At the HSE06 hybrid DFT level, Sc on Hf's site next to Y on Hf's site in HfZrO4 (space group Pc) (an ordered alloy) (remark: the host may rearrange around Sc_Hf–Y_Hf(+2); the host may rearrange around Sc_Hf(+1); the host may rearrange around Y_Hf(+1)) shows a binding energy (positive if they attract) (Sc_Hf(+1) + Y_Hf(+1) → Sc_Hf–Y_Hf(+2)) of 0.63 eV.
At the HSE06 hybrid DFT level, the indium-lithium pair (In_Hf–Li_i) in monoclinic HfO2 shows a binding energy (positive if they attract) (Fermi level at mid-gap) of 0.52 eV and a binding energy (positive if they attract) (between neutral defects) of 5.37 eV.
At the HSE06 hybrid DFT level, F on O's site next to Ti on Zr's site in monoclinic ZrO2 (space group P21/c) shows a binding energy (positive if they attract) (Fermi level at mid-gap) of 0.11 eV, a binding energy (positive if they attract) (Fermi level at the conduction band's bottom) of 0.60 eV and a binding energy (positive if they attract) (between neutral defects) of 1.80 eV.
According to HSE06 hybrid DFT, the boron-manganese pair (BGa–MnGa) in wurtzite GaN has a binding energy (positive if they attract) (Fermi level at the valence band's top) of 0.37 eV, a binding energy (positive if they attract) (Fermi level at mid-gap) of 0.21 eV, a binding energy (positive if they attract) (Fermi level at the conduction band's bottom) of 0.16 eV and a binding energy (positive if they attract) (between neutral defects) of 0.21 eV.
According to r2SCAN meta-GGA, C on B's site next to N on B's site in h-BN (space group P63/mmc) has a binding energy (positive if they attract) (C_B(+1) + N_B(+1) → C_B–N_B(+2)) of -1.53 eV, a binding energy (positive if they attract) (C_B(+1) + N_B(0) → C_B–N_B(+1)) of -0.18 eV and a binding energy (positive if they attract) (C_B(0) + N_B(0) → C_B–N_B(0)) of 0.74 eV.
At the PBE0 level, the indium-nitrogen pair (InGa–NO) in beta-Ga2O3 shows a binding energy (positive if they attract) (In_Ga(0) + N_O(+1) → In_Ga–N_O(+1)) of -0.11 eV, a binding energy (positive if they attract) (In_Ga(0) + N_O(0) → In_Ga–N_O(0)) of -0.12 eV and a binding energy (positive if they attract) (In_Ga(0) + N_O(-1) → In_Ga–N_O(-1)) of -0.04 eV.
At the r2SCAN meta-GGA level, the phosphorus-vacancy pair (PSi–VSi) in 3C-SiC (space group #216) (remark: P_Si–v_Si can rearrange into a lower defect; v_Si can rearrange into a lower defect) shows a binding energy (positive if they attract) (P_Si(+1) + v_Si(-1) → P_Si–v_Si(0)) of 0.58 eV.
At the HSE06 hybrid DFT level, a vacancy of Al next to interstitial H in θ-Al2O3 (space group C2/m) (remark: v_Al(-3) may not be converged) shows a binding energy (positive if they attract) (v_Al(-3) + H_i(+1) → v_Al–H_i(-2)) of 3.14 eV.